Relaxed structures from a DFT study of an O vacancy near the interface of orthorhombic HfO2(100) on amorphous Al2O3

They can include metastable forms and reference structures, such as a clean host or a free molecule. Learned potentials proposed many of the starting structures, and made any amorphous part.

A periodic cell (Al54Hf50O180, charge +2), relaxed in HSE06:
284
Lattice="11.2608 0 0 0.0512 11.2991 0 0 0 24.4026" pbc="T T T"
O 7.094 3.951 0.044
O 6.199 1.581 0.1
O 3.614 8.153 0.105
O 7.445 8.714 0.132
O 4.501 10.734 0.093
O 1.383 3.408 0.168
O 4.685 4.476 0.246
O 8.587 6.114 0.16
O 10.043 10.061 0.363
O 8.973 2.192 0.499
O 11.092 6.472 0.53
O 1.829 10.961 0.526
Hf 6.419 11.038 0.924
Hf 4.137 6.366 1.048
Hf 1.912 1.663 1.117
Hf 8.837 4.248 1.129
Hf 11.065 8.344 1.206
Hf 1.068 5.073 1.407
Hf 9.852 0.627 1.537
Hf 5.532 3.019 1.456
Hf 7.526 7.207 1.495
Hf 3.254 9.693 1.455
O 3.773 1.799 1.833
O 8.16 10.909 1.979
O 10.602 4.04 2.087
O 1.55 8.551 2.067
O 5.909 6.18 2.24
O 9.435 7.908 2.405
O 0.442 1.148 2.482
O 2.807 5.628 2.511
O 5.1 10.171 2.459
O 7.307 3.403 2.551
O 6.06 1.202 2.69
O 3.869 7.963 2.722
O 1.64 3.383 2.766
O 8.347 5.652 2.782
O 10.576 10.223 2.822
O 0.41 6.355 3.13
O 7.11 8.512 3.131
O 2.674 10.875 3.139
O 9.391 1.751 3.227
O 4.896 3.931 3.226
Hf 4.354 0.623 3.694
Hf 8.803 9.623 3.673
Hf 11.122 2.879 3.752
Hf 6.592 5.1 3.833
Hf 2.128 7.387 3.759
Hf 7.545 1.821 4.057
Hf 3.079 4.057 4.091
Hf 9.86 6.335 4.058
Hf 5.332 8.601 4.075
Hf 0.83 10.846 4.076
O 3.197 1.998 4.64
O 0.969 8.812 4.649
O 7.714 11.053 4.639
O 9.988 4.309 4.681
O 5.473 6.569 4.73
O 0.181 1.278 5.118
O 2.432 5.799 5.108
O 9.205 8.075 5.077
O 4.705 10.346 5.112
O 6.933 3.522 5.175
O 5.794 1.287 5.356
O 1.322 3.522 5.382
O 8.07 5.806 5.377
O 3.562 8.075 5.359
O 10.339 10.33 5.388
O 8.816 2.015 5.833
O 11.089 6.544 5.818
O 6.604 8.812 5.841
O 2.107 11.037 5.843
O 4.342 4.27 5.851
Hf 10.981 8.591 6.344
Hf 1.968 1.766 6.367
Hf 8.725 4.055 6.38
Hf 4.223 6.32 6.374
Hf 6.505 10.847 6.358
Hf 9.969 0.607 6.684
Hf 5.494 2.848 6.724
Hf 0.965 5.103 6.687
Hf 7.745 7.38 6.707
Hf 3.285 9.643 6.709
O 3.782 1.706 7.334
O 10.539 3.942 7.319
O 6.049 6.258 7.334
O 1.558 8.529 7.274
O 8.307 10.766 7.31
O 0.486 1.1 7.723
O 2.729 5.628 7.676
O 9.514 7.921 7.748
O 7.256 3.389 7.757
O 5.07 10.142 7.794
O 6.148 1.116 8.013
O 1.616 3.342 8.018
O 8.445 5.622 7.969
O 3.943 7.87 7.974
O 10.664 10.143 7.965
O 0.404 6.236 8.44
O 9.393 1.709 8.495
O 4.914 3.975 8.497
O 7.197 8.459 8.537
O 2.732 10.725 8.501
Hf 2.124 7.351 8.915
Hf 4.407 0.533 9.015
Hf 11.083 2.814 9.015
Hf 6.636 5.111 8.986
Hf 8.888 9.678 9
Hf 3.097 3.907 9.308
Hf 9.879 6.343 9.309
Hf 0.861 10.756 9.259
Hf 7.587 1.788 9.402
Hf 5.385 8.486 9.394
O 3.218 1.909 9.947
O 0.934 8.739 9.879
O 10.097 4.327 10.036
O 7.685 11.022 9.995
O 5.456 6.468 10.056
O 2.431 5.665 10.177
O 0.227 1.162 10.29
O 7.016 3.551 10.317
O 9.325 8.112 10.391
O 8.078 5.866 10.504
O 3.448 8.012 10.533
O 4.787 10.234 10.521
O 10.307 10.376 10.585
O 5.741 1.292 10.691
O 1.329 3.42 10.701
O 8.862 1.989 11.15
O 4.332 4.186 11.225
O 11.047 6.576 11.196
O 6.62 8.652 11.205
O 2.144 10.827 11.18
Hf 1.896 1.509 11.503
Hf 3.913 6.173 11.474
Hf 8.575 4.11 11.605
Hf 11.103 8.712 11.607
Hf 6.526 10.771 11.705
Hf 0.714 4.957 11.864
Hf 8.068 7.423 11.885
Hf 10.003 0.593 12.13
Hf 3.438 9.452 12.07
Hf 5.305 2.675 12.204
O 10.333 4.094 12.701
O 2.247 5.951 12.672
O 8.424 10.582 12.667
O 3.397 1.931 12.77
O 1.59 8.451 12.777
O 0.405 1.627 12.894
O 7.085 3.34 12.926
O 8.138 5.703 12.989
O 4.217 7.529 12.987
O 11.13 10.283 13.05
O 9.696 8.048 13.106
O 6.094 0.887 13.163
O 5.227 9.786 13.307
O 7.373 8.167 13.738
O 9.402 1.892 13.891
O 1.332 3.875 13.856
O 2.885 10.366 13.852
Al 10.916 2.922 13.951
Al 5.644 7.955 13.958
O 4.379 3.791 14.101
Al 1.91 7.067 14.052
Al 8.638 9.47 14.066
Al 2.858 2.894 14.165
Al 1.215 9.898 14.181
Al 7.91 2.694 14.326
O 0.254 6.324 14.5
O 5.872 6.121 14.562
Al 7.623 5.728 14.686
Al 6.339 0.319 14.807
Al 10.122 7.351 14.762
Al 4.161 9.992 15.047
Al 4.43 5.211 15.106
O 2.724 5.85 15.238
O 7.683 10.457 15.228
O 1.585 8.401 15.255
O 6.976 1.789 15.446
O 8.069 4.132 15.354
Al 0.942 4.893 15.404
O 9.981 9.047 15.362
O 2.232 2.166 15.539
O 5.131 8.486 15.531
O 10.753 3.806 15.59
O 0.76 10.966 15.592
O 8.831 6.604 15.676
O 4.963 0.048 15.813
Al 1.595 0.946 16.516
O 3.166 9.979 16.53
Al 10.945 9.979 16.561
Al 9.307 3.942 16.654
O 4.403 4.929 16.862
Al 2.185 8.639 16.935
Al 8.12 10.257 16.938
Al 6.018 8.116 17.044
Al 7.257 1.977 17.15
O 1.176 5.229 17.188
O 8.995 2.306 17.301
O 6.581 6.422 17.348
O 7.763 8.588 17.307
O 9.714 10.858 17.396
Al 2.913 5.673 17.487
Al 4.287 11.025 17.508
Al 8.486 6.862 17.643
O 7.196 0.29 17.711
O 3.095 7.393 17.73
O 2.759 0.733 17.845
O 0.392 1.352 17.759
O 6.354 3.209 17.828
O 0.69 9.171 17.77
Al 5.871 4.841 17.87
O 8.938 5.074 17.947
O 5.284 9.438 17.913
O 10.266 7.16 18.196
Al 9.987 1.156 18.288
Al 0.197 5.867 18.547
O 5 0.304 19.036
Al 1.593 1.131 19.166
O 3.104 5.366 19.28
Al 11.279 8.341 19.267
Al 6.844 0.146 19.436
O 1.204 7.016 19.424
O 5.807 4.942 19.632
Al 4.971 9.257 19.61
O 1.651 2.891 19.71
O 7.93 6.799 19.682
Al 3.038 7.267 19.748
O 10.151 2.183 19.782
O 10.794 4.781 19.753
O 4.974 7.503 19.819
O 3.193 9.211 19.827
O 8.787 0.243 19.88
Al 8.988 5.158 19.935
O 0.504 11.164 19.956
O 9.76 8.895 20.108
Al 3.032 3.904 20.226
O 6.787 1.65 20.348
O 4.418 2.85 20.317
O 8.054 3.736 20.296
Al 6.257 6.455 20.32
O 6.424 10.011 20.339
Al 0.08 3.26 20.409
O 2.701 0.594 20.513
Al 4.379 1.106 20.457
Al 6.225 3.394 20.464
Al 8.562 2.032 20.618
Al 10.2 10.571 20.637
Al 2.022 10.238 20.735
O 0.795 8.93 20.945
Al 8.85 7.694 21.125
O 9.26 6.001 21.551
O 3.007 7.178 21.771
O 2.507 4.307 21.917
O 4.965 0.32 21.955
O 7.698 8.697 22.037
O 0.22 2.788 22.108
O 6.359 6.252 22.055
Al 6.291 10.286 22.09
O 6.181 3.52 22.273
O 8.701 2.081 22.387
O 0.456 6.345 22.427
Al 0.264 8.1 22.386
O 2.746 10.092 22.409
O 10.233 10.561 22.385
O 5.256 8.885 22.514
Al 2.118 5.906 22.63
Al 3.558 8.546 22.785
Al 1.791 2.998 22.904
O 9.819 7.985 22.887
Al 3.623 0.154 23.115
Al 6.537 7.773 23.094
Al 10.011 6.008 23.279
O 2.734 1.626 23.407
Al 7.244 2.49 23.361
Al 10.152 2.486 23.401
Al 6.025 4.975 23.393
Al 8.807 9.573 23.381
O 7.404 10.862 23.365
O 10.001 4.237 23.771
O 0.814 8.923 23.808
Al 0.26 10.663 23.78
O 11.126 1.114 24.206
O 5.901 6.668 24.32
O 2.425 5.83 24.351

A periodic cell (Al54Hf50O180, charge +1, net moment 1 μB), relaxed in HSE06:
284
Lattice="11.2608 0 0 0.0512 11.2991 0 0 0 24.4026" pbc="T T T"
O 7.094 3.953 0.039
O 6.193 1.588 0.095
O 3.614 8.154 0.107
O 7.465 8.697 0.123
O 4.498 10.737 0.09
O 1.385 3.407 0.164
O 4.684 4.478 0.239
O 8.59 6.109 0.161
O 10.046 10.058 0.366
O 8.967 2.191 0.496
O 11.093 6.47 0.528
O 1.825 10.962 0.524
Hf 6.411 11.054 0.93
Hf 4.137 6.369 1.049
Hf 1.909 1.663 1.117
Hf 8.834 4.247 1.132
Hf 11.063 8.34 1.21
Hf 1.07 5.072 1.409
Hf 9.849 0.628 1.541
Hf 5.528 3.027 1.456
Hf 7.528 7.205 1.497
Hf 3.252 9.697 1.456
O 3.771 1.805 1.825
O 8.155 10.911 1.973
O 10.603 4.041 2.081
O 1.546 8.558 2.068
O 5.909 6.174 2.233
O 9.433 7.91 2.406
O 0.439 1.152 2.481
O 7.302 3.408 2.548
O 2.806 5.633 2.512
O 5.096 10.179 2.456
O 6.055 1.207 2.686
O 3.864 7.969 2.721
O 1.637 3.389 2.767
O 8.345 5.654 2.781
O 10.565 10.232 2.829
O 0.407 6.362 3.126
O 7.104 8.516 3.122
O 2.668 10.883 3.135
O 9.386 1.758 3.221
O 4.89 3.934 3.224
Hf 4.348 0.631 3.7
Hf 8.796 9.626 3.68
Hf 11.119 2.885 3.757
Hf 6.586 5.107 3.838
Hf 2.125 7.395 3.765
Hf 7.542 1.828 4.061
Hf 3.075 4.066 4.098
Hf 9.858 6.34 4.064
Hf 5.327 8.61 4.079
Hf 0.824 10.852 4.085
O 3.187 2.006 4.633
O 7.71 11.061 4.633
O 9.981 4.314 4.673
O 5.456 6.576 4.715
O 0.965 8.817 4.651
O 0.172 1.287 5.114
O 2.424 5.81 5.11
O 9.199 8.082 5.076
O 4.695 10.356 5.106
O 6.926 3.529 5.171
O 5.791 1.294 5.351
O 1.317 3.534 5.384
O 8.068 5.811 5.37
O 3.559 8.085 5.363
O 10.34 10.335 5.397
O 8.811 2.024 5.827
O 4.334 4.281 5.847
O 11.083 6.55 5.821
O 6.599 8.821 5.825
O 2.095 11.046 5.84
Hf 1.958 1.779 6.376
Hf 8.717 4.065 6.386
Hf 4.218 6.332 6.383
Hf 10.977 8.598 6.362
Hf 6.495 10.855 6.364
Hf 9.956 0.613 6.695
Hf 5.485 2.856 6.727
Hf 0.965 5.116 6.703
Hf 7.74 7.388 6.708
Hf 3.265 9.651 6.723
O 3.775 1.708 7.313
O 10.536 3.958 7.309
O 6.05 6.252 7.298
O 1.544 8.534 7.287
O 8.297 10.773 7.305
O 0.475 1.112 7.717
O 7.25 3.398 7.747
O 2.73 5.641 7.682
O 9.513 7.923 7.749
O 5.054 10.159 7.783
O 6.137 1.131 8.011
O 1.618 3.363 8.026
O 8.433 5.636 7.969
O 3.915 7.895 7.986
O 10.645 10.153 7.98
O 9.386 1.732 8.486
O 4.908 3.975 8.489
O 0.405 6.242 8.459
O 7.181 8.473 8.493
O 2.712 10.746 8.499
Hf 4.391 0.559 9.02
Hf 11.078 2.836 9.015
Hf 6.623 5.122 8.991
Hf 2.127 7.35 8.961
Hf 8.863 9.675 9.02
Hf 3.102 3.96 9.331
Hf 9.862 6.351 9.328
Hf 0.845 10.764 9.273
Hf 7.582 1.803 9.404
Hf 5.381 8.519 9.393
O 3.205 1.94 9.937
O 0.942 8.753 9.902
O 10.065 4.329 10.018
O 5.428 6.497 9.955
O 7.68 11.054 9.977
O 2.501 5.709 10.198
O 0.21 1.184 10.279
O 7.009 3.556 10.316
O 9.269 8.096 10.396
O 8.052 5.849 10.513
O 4.742 10.282 10.497
O 3.504 8.02 10.613
O 10.288 10.38 10.589
O 5.731 1.314 10.691
O 1.316 3.46 10.696
O 6.641 8.753 11.109
O 8.85 1.992 11.156
O 4.35 4.211 11.233
O 11.06 6.581 11.179
O 2.111 10.869 11.177
Hf 1.874 1.549 11.494
Hf 8.575 4.114 11.616
Hf 4.021 6.223 11.57
Hf 11.04 8.705 11.615
Hf 6.497 10.787 11.689
Hf 0.729 4.986 11.885
Hf 7.921 7.385 11.912
Hf 9.979 0.593 12.146
Hf 3.382 9.497 12.071
Hf 5.301 2.695 12.209
O 3.388 1.938 12.749
O 10.354 4.08 12.684
O 2.3 5.889 12.671
O 8.398 10.599 12.67
O 1.53 8.479 12.753
O 0.394 1.621 12.896
O 7.086 3.335 12.934
O 8.213 5.675 13.032
O 9.642 8.039 13.094
O 11.083 10.283 13.068
O 6.066 0.879 13.178
O 5.19 9.735 13.211
O 3.902 7.572 13.267
O 7.345 8.173 13.777
O 9.399 1.904 13.906
O 1.343 3.852 13.871
Al 5.595 7.859 13.894
O 2.863 10.386 13.864
Al 10.922 2.928 13.95
Al 2.087 7.102 14.002
O 4.391 3.751 14.116
Al 8.633 9.454 14.052
Al 2.86 2.869 14.167
Al 1.196 9.871 14.17
Al 7.907 2.703 14.338
O 0.304 6.338 14.437
O 5.873 6.079 14.62
Al 7.634 5.725 14.698
Al 10.142 7.326 14.716
Al 6.358 0.323 14.812
Al 4.167 9.953 15.018
Al 4.444 5.158 15.135
O 1.622 8.383 15.242
O 7.713 10.473 15.228
O 2.741 5.801 15.279
O 8.06 4.128 15.382
Al 0.957 4.93 15.378
O 9.998 9.019 15.354
O 6.971 1.797 15.46
O 2.269 2.107 15.533
O 5.18 8.486 15.492
O 10.76 3.832 15.58
O 0.76 10.936 15.597
O 8.868 6.585 15.683
O 4.977 0.012 15.794
Al 1.616 0.902 16.508
O 3.188 9.954 16.522
Al 9.325 3.952 16.649
Al 10.949 9.943 16.556
O 4.422 4.891 16.891
Al 2.197 8.619 16.919
Al 8.14 10.256 16.931
Al 6.05 8.113 16.999
Al 7.278 1.98 17.158
O 1.168 5.232 17.185
O 9.02 2.306 17.291
O 7.792 8.584 17.295
O 6.603 6.42 17.352
O 9.736 10.845 17.403
Al 2.916 5.657 17.459
Al 4.306 10.998 17.489
Al 8.509 6.857 17.627
O 7.222 0.289 17.714
O 0.418 1.346 17.75
O 3.099 7.377 17.73
O 2.773 0.697 17.845
O 0.704 9.148 17.767
O 6.385 3.201 17.869
Al 5.897 4.838 17.878
O 5.308 9.414 17.901
O 8.947 5.068 17.956
O 10.275 7.149 18.213
Al 10.014 1.155 18.264
Al 0.209 5.857 18.553
O 5.016 0.289 19.02
Al 1.61 1.116 19.158
O 3.102 5.352 19.269
Al 11.291 8.331 19.27
Al 6.857 0.131 19.436
O 1.211 7.005 19.439
O 5.817 4.941 19.64
Al 4.98 9.239 19.595
O 1.659 2.874 19.711
O 7.937 6.797 19.69
Al 3.047 7.25 19.732
O 10.157 2.16 19.774
O 10.803 4.766 19.755
O 4.975 7.49 19.829
O 3.202 9.2 19.819
O 8.781 0.224 19.905
Al 8.996 5.151 19.933
O 0.516 11.156 19.954
O 9.773 8.888 20.112
Al 3.038 3.894 20.218
O 6.789 1.637 20.349
O 4.425 2.84 20.307
O 8.068 3.723 20.296
Al 6.268 6.453 20.323
O 6.422 9.999 20.338
Al 4.396 1.094 20.443
Al 0.084 3.241 20.403
O 2.717 0.582 20.509
Al 6.235 3.385 20.451
Al 8.567 2.014 20.616
Al 10.21 10.565 20.638
Al 2.036 10.227 20.73
O 0.806 8.925 20.949
Al 8.858 7.688 21.123
O 9.271 5.994 21.551
O 3.017 7.17 21.776
O 2.511 4.3 21.912
O 4.973 0.315 21.95
O 7.707 8.697 22.033
O 0.22 2.78 22.106
O 6.373 6.25 22.058
Al 6.298 10.279 22.089
O 6.185 3.519 22.264
O 8.702 2.075 22.386
O 0.462 6.341 22.429
Al 0.271 8.096 22.388
O 2.757 10.084 22.405
O 10.242 10.557 22.387
O 5.266 8.88 22.523
Al 2.124 5.9 22.628
Al 3.568 8.539 22.785
Al 1.792 2.993 22.9
O 9.824 7.98 22.886
Al 3.627 0.152 23.106
Al 6.55 7.77 23.096
Al 10.015 6.004 23.279
O 2.732 1.62 23.4
Al 7.245 2.492 23.357
Al 10.151 2.483 23.402
Al 6.026 4.975 23.389
Al 8.81 9.568 23.384
O 7.403 10.856 23.371
O 10.003 4.233 23.77
O 0.816 8.921 23.811
Al 0.261 10.661 23.785
O 11.122 1.113 24.207
O 5.898 6.669 24.317
O 2.427 5.827 24.352

A periodic cell (Al54Hf50O180), relaxed in HSE06:
284
Lattice="11.2608 0 0 0.0512 11.2991 0 0 0 24.4026" pbc="T T T"
O 7.091 3.95 0.032
O 6.181 1.591 0.089
O 3.61 8.15 0.113
O 7.484 8.674 0.114
O 4.488 10.739 0.09
O 1.38 3.398 0.158
O 4.68 4.476 0.236
O 8.59 6.097 0.163
O 10.046 10.047 0.372
O 8.961 2.186 0.501
O 11.091 6.461 0.526
O 1.815 10.957 0.526
Hf 6.4 11.064 0.933
Hf 1.902 1.657 1.117
Hf 8.829 4.239 1.135
Hf 4.134 6.368 1.053
Hf 11.061 8.327 1.213
Hf 1.069 5.066 1.412
Hf 9.843 0.623 1.546
Hf 5.521 3.03 1.459
Hf 7.527 7.198 1.501
Hf 3.246 9.698 1.459
O 3.765 1.809 1.817
O 8.146 10.908 1.965
O 10.6 4.039 2.077
O 1.541 8.562 2.071
O 5.904 6.17 2.231
O 9.429 7.908 2.407
O 0.434 1.154 2.482
O 7.295 3.411 2.547
O 2.802 5.635 2.516
O 5.09 10.183 2.454
O 6.048 1.211 2.684
O 3.858 7.972 2.724
O 1.631 3.393 2.767
O 8.34 5.652 2.782
O 10.552 10.239 2.84
O 0.402 6.367 3.12
O 7.095 8.516 3.114
O 2.662 10.889 3.131
O 9.379 1.762 3.219
O 4.883 3.934 3.224
Hf 4.34 0.637 3.706
Hf 8.784 9.626 3.686
Hf 11.113 2.888 3.761
Hf 6.579 5.112 3.846
Hf 2.119 7.402 3.773
Hf 7.536 1.835 4.068
Hf 3.068 4.073 4.106
Hf 9.854 6.344 4.069
Hf 5.321 8.618 4.083
Hf 0.817 10.857 4.094
O 3.177 2.013 4.627
O 7.703 11.069 4.626
O 9.971 4.316 4.666
O 5.446 6.582 4.712
O 0.96 8.822 4.653
O 0.163 1.294 5.113
O 2.416 5.819 5.118
O 9.191 8.086 5.072
O 4.686 10.365 5.102
O 6.917 3.536 5.173
O 5.785 1.302 5.349
O 1.311 3.544 5.386
O 8.064 5.815 5.366
O 3.554 8.095 5.367
O 10.339 10.338 5.407
O 8.803 2.031 5.825
O 4.325 4.291 5.846
O 11.078 6.555 5.815
O 6.594 8.832 5.811
O 2.088 11.056 5.837
Hf 1.947 1.79 6.385
Hf 8.712 4.075 6.393
Hf 4.212 6.344 6.394
Hf 10.968 8.603 6.378
Hf 6.487 10.865 6.37
Hf 9.944 0.618 6.707
Hf 5.475 2.867 6.736
Hf 0.962 5.128 6.717
Hf 7.732 7.397 6.709
Hf 3.25 9.66 6.734
O 3.768 1.714 7.298
O 10.535 3.968 7.296
O 6.044 6.253 7.286
O 1.532 8.549 7.294
O 8.287 10.783 7.299
O 0.467 1.122 7.714
O 7.244 3.41 7.749
O 2.732 5.653 7.699
O 9.5 7.931 7.739
O 5.043 10.175 7.776
O 6.127 1.148 8.009
O 1.615 3.382 8.032
O 8.42 5.651 7.968
O 3.897 7.914 7.994
O 10.624 10.163 7.996
O 0.391 6.265 8.45
O 9.38 1.753 8.476
O 4.898 3.984 8.49
O 7.163 8.49 8.46
O 2.698 10.766 8.495
Hf 4.378 0.582 9.024
Hf 11.072 2.852 9.02
Hf 6.616 5.132 9.001
Hf 2.12 7.354 8.993
Hf 8.838 9.678 9.044
Hf 9.848 6.366 9.342
Hf 0.833 10.769 9.285
Hf 7.581 1.828 9.407
Hf 3.094 4.005 9.358
Hf 5.376 8.551 9.395
O 3.197 1.967 9.927
O 5.421 6.523 9.919
O 0.943 8.767 9.915
O 10.032 4.336 9.984
O 7.686 11.102 9.961
O 2.451 5.727 10.226
O 0.201 1.199 10.274
O 6.992 3.568 10.332
O 9.255 8.096 10.381
O 8.035 5.849 10.522
O 4.723 10.31 10.479
O 3.525 8.03 10.643
O 10.276 10.39 10.596
O 5.718 1.337 10.687
O 1.308 3.473 10.698
O 6.699 8.849 11.03
O 8.85 2.013 11.152
O 4.359 4.259 11.233
O 11.072 6.589 11.169
O 2.097 10.891 11.174
Hf 1.868 1.567 11.491
Hf 8.593 4.136 11.626
Hf 4.13 6.291 11.637
Hf 10.997 8.705 11.622
Hf 6.485 10.824 11.684
Hf 0.803 5.037 11.884
Hf 7.784 7.37 11.943
Hf 9.968 0.604 12.149
Hf 3.374 9.523 12.079
Hf 5.316 2.74 12.195
O 10.4 4.1 12.642
O 3.399 1.955 12.725
O 2.375 5.891 12.707
O 8.39 10.628 12.669
O 1.485 8.494 12.759
O 0.396 1.625 12.899
O 7.093 3.372 12.938
O 8.257 5.677 13.058
O 9.63 8.045 13.095
O 11.05 10.298 13.084
O 6.108 0.933 13.181
O 5.179 9.813 13.157
O 3.814 7.671 13.36
Al 5.612 7.738 13.811
O 7.36 8.199 13.818
O 9.396 1.936 13.891
Al 10.926 2.954 13.921
O 1.365 3.85 13.876
O 2.846 10.391 13.872
Al 2.095 7.127 14.008
Al 8.649 9.464 14.04
O 4.404 3.746 14.118
Al 2.877 2.863 14.156
Al 1.18 9.866 14.164
Al 7.89 2.701 14.335
O 0.315 6.331 14.416
Al 7.649 5.71 14.709
O 5.895 6.033 14.722
Al 10.14 7.319 14.697
Al 6.374 0.326 14.801
Al 4.202 9.908 14.966
Al 4.452 5.128 15.167
O 7.755 10.506 15.227
O 2.747 5.786 15.324
O 1.577 8.379 15.259
O 8.061 4.115 15.39
Al 0.97 4.934 15.372
O 5.237 8.468 15.427
O 10.002 9.009 15.368
O 6.964 1.802 15.476
O 2.322 2.091 15.53
O 10.768 3.842 15.562
O 0.764 10.93 15.605
O 8.894 6.56 15.698
O 5.048 11.277 15.773
Al 1.65 0.885 16.486
O 3.222 9.905 16.487
Al 9.337 3.968 16.631
Al 10.969 9.918 16.56
O 4.426 4.859 16.921
Al 6.087 8.106 16.937
Al 2.204 8.605 16.914
Al 8.173 10.258 16.922
Al 7.295 1.978 17.166
O 1.157 5.214 17.193
O 9.042 2.313 17.259
O 7.822 8.585 17.281
Al 2.91 5.638 17.448
O 6.622 6.423 17.376
O 9.771 10.849 17.421
Al 4.328 10.956 17.455
Al 8.524 6.851 17.624
O 7.264 0.288 17.73
O 0.465 1.373 17.729
O 3.086 7.356 17.74
O 2.786 0.64 17.832
O 0.72 9.138 17.783
O 6.413 3.198 17.9
Al 5.913 4.836 17.884
O 5.326 9.374 17.877
O 8.955 5.058 17.963
Al 10.065 1.185 18.191
O 10.283 7.136 18.227
Al 0.208 5.835 18.565
O 5.03 0.258 18.994
Al 1.637 1.089 19.146
O 3.093 5.332 19.27
Al 0.041 8.315 19.278
Al 6.871 0.098 19.444
O 1.207 6.98 19.461
O 5.824 4.935 19.647
Al 4.978 9.211 19.567
O 1.657 2.842 19.718
O 7.943 6.787 19.701
Al 3.045 7.227 19.727
O 10.141 2.103 19.751
O 10.8 4.727 19.756
O 4.965 7.47 19.841
O 3.201 9.181 19.806
Al 8.995 5.13 19.935
O 8.728 0.17 20.006
O 0.525 11.147 19.951
O 9.786 8.873 20.119
Al 3.032 3.874 20.217
O 6.763 1.619 20.345
O 4.422 2.825 20.293
O 8.077 3.691 20.297
Al 6.271 6.449 20.324
O 6.401 9.968 20.335
Al 4.426 1.074 20.422
Al 0.07 3.193 20.389
Al 6.236 3.372 20.435
O 2.743 0.559 20.495
Al 8.551 1.968 20.619
Al 10.21 10.555 20.643
Al 2.046 10.212 20.724
O 0.817 8.915 20.954
Al 8.864 7.675 21.123
O 9.276 5.977 21.552
O 3.021 7.156 21.785
O 4.983 0.303 21.946
O 2.503 4.283 21.913
O 7.712 8.692 22.029
O 0.204 2.753 22.098
O 6.384 6.245 22.061
Al 6.303 10.259 22.085
O 6.177 3.517 22.254
O 8.689 2.062 22.39
O 0.464 6.332 22.432
Al 0.274 8.087 22.391
O 2.765 10.072 22.402
O 10.257 10.542 22.394
O 5.272 8.868 22.54
Al 2.124 5.886 22.63
Al 3.574 8.527 22.788
Al 1.776 2.976 22.893
O 9.826 7.968 22.885
Al 3.632 0.146 23.093
Al 6.56 7.76 23.099
Al 7.23 2.492 23.349
Al 10.017 5.992 23.28
O 2.721 1.605 23.39
Al 10.138 2.471 23.405
Al 6.022 4.971 23.385
Al 8.812 9.558 23.387
O 7.398 10.842 23.378
O 10 4.221 23.769
O 0.817 8.909 23.817
Al 0.261 10.651 23.792
O 11.113 1.105 24.211
O 5.894 6.664 24.317
O 2.425 5.819 24.355
